compound & space group & functional & remark & energy of mixing from ScRhPtZn and ScIrPtZn in the F-43m structure [meV/atom] \\
\hline
Zn4Pt4Rh3IrSc4 & P-43m, No. 215 & OFR2 & doubtful: it includes the strain energy of another functional's geometry & 0.136 \\